Simulation summary

At the HSE06 level, a neutral O vacancy defect (VO) (3-fold site) in tetragonal BaNi2Sn2O7 [I4/mmm] (24-atom supercell) (remark: not the ground state) shows a DOS within ~0.4 eV of E_F of 0.012 states/eV per atom, a net spin magnetisation per cell of 7.999 Bohr magnetons and a largest atomic spin magnetic moment of 1.749 Bohr magnetons.